formula & symmetry & functional & remark & e11 coefficient [C/m2] & e12 coefficient [C/m2] & e13 coefficient [C/m2] & e15 coefficient [C/m2] & e24 coefficient [C/m2] & e26 coefficient [C/m2] \\
\hline
VBaS$_{3}$ & No. 9 & r²SCAN and HSE06 & signs depend on the cell's orientation & -0.44 & -0.12 & -0.01 & 0.16 & -0.14 & 0.00 \\